DFT results

Ba2Zn4Bi3P (C222), (001) plane strained biaxially by +1.5%; optB88-vdW (remark: doubtful); mean density of states in a window of roughly ±0.2 eV centred on E_F 0.253 states/eV per atom
SrMgZn2Ge2 (P-3m1), (0001) plane strained biaxially by -2.4%; PBEsol; mean density of states in a window of roughly ±0.2 eV centred on E_F 0.162 states/eV per atom; strain energy 11.14 meV/atom; mean in-plane stress σ_∥ (positive = tensile) -3.636 GPa
Mg2PdAg (Fm-3m); WC+SOC; mean density of states in a window of roughly ±0.2 eV centred on E_F 0.330 states/eV per atom; mean Fermi velocity ⟨v_F⟩ 10.94 10⁵ m/s
SrHfPd2 (P4/mmm); rVV10; mean density of states in a window of roughly ±0.2 eV centred on E_F 0.613 states/eV per atom; mean Fermi velocity ⟨v_F⟩ 4.533 10⁵ m/s
SrNiCu2 (R3m); WC; mean density of states in a window of roughly ±0.2 eV centred on E_F 0.476 states/eV per atom; mean Fermi velocity ⟨v_F⟩ 5.229 10⁵ m/s
Cu3Si2 (R-3m), +2.25% shear strain between [0001] and [1-100]; r2SCAN; mean density of states in a window of roughly ±0.2 eV centred on E_F 0.251 states/eV per atom; strain energy 1.250 meV/atom; shearing stress (τ) 1.429 GPa
Hf2SnC MAX phase (P63/mmc); PBEsol; mean density of states in a window of roughly ±0.2 eV centred on E_F 0.365 states/eV per atom
Sr2SnPbSi (Pm), biaxially strained by +2.4% in the (010) plane, cell otherwise fixed; optB88-vdW; mean density of states in a window of roughly ±0.2 eV centred on E_F 0.524 states/eV per atom; strain energy 9.268 meV/atom; mean in-plane stress σ_∥ (positive = tensile) 1.728 GPa